Within PBEsol ΔSCF on r2SCAN+rVV10 geometries, a surface Hf atom (bonded to 6 O, and to Si of the adsorbate; 1.8 Å below the adsorbate-free surface's top heavy atom) beside intact adsorbed SiF2 on hydroxylated monoclinic HfO2(-111), with 2.3 terminal OH and 2.3 bridging OH per nm² (coverage 0.76 per nm²) (remark: its lab check passed, but had no case like this; its calibration, in a metal, may not carry over; less sure for a transition metal in a compound) is found to have a Hf 4f7/2 core-level binding energy (CLBE, from the surface's pre-adsorption vacuum level, aligned to one measured peak) of 20.85 eV.